| Crystal | Case | Theory | Remark | Energy gained by moving H from an interstitial site 7.0 Å into 4H-SiC to the bound site, EF at the conduction-band edge of 4H-SiC [eV] |
|---|---|---|---|---|
| P on Si's site with added H near the interface of SiO2 on the polar faces of 4H-SiC | 0.8 Å into the 4H-SiC from interface 1, the Si face, (0001), of 4H-SiC against SiO2 | DFT (r2SCAN) | one site in one model; its depth differs with its charge; not checked against measurements | 1.19 |